Crystal, Symmetry, System, Theory, Remark, Density of states within about 0.2 eV of the Fermi level [states/eV per atom]
CeOs2Si2, I4/mmm, "(100) surface, 6.2 Å film", DFT (r2SCAN), doubtful, 1.639